Q: What does transition-state theory on HSE06-D3(BJ)//r2SCAN+rVV10 give for the reaction O-H* + Ru(EtCp)2 → O-Ru(EtCp)* + EtCpH (Ru(EtCp)2 = bis(ethylcyclopentadienyl)ruthenium) at a full inhibitor layer of benzotriazole (bound by benzotriazole + OH* → C6H4N3* + H2O; 2.1 per nm²) on amorphous SiO2 with 4.1 OH per nm² (1.45 nm² cell, gas at 10 Pa) (remark: not checked against measurements; an unconfirmed saddle; one patch of a glass that a learned potential made; the slab has a lower form; with estimated vibrations)?
A: The Arrhenius Ea of the reaction from the adsorbed state at 250 °C is 2.71 eV, the common logarithm of the forward reaction rate coefficient (per second, from the adsorbed state) at 250 °C is -15.0, the log10(k_−1/s⁻¹) for the reverse step at 250 °C is 5.9 and the log10 of the reaction probability at 250 °C is -23.7.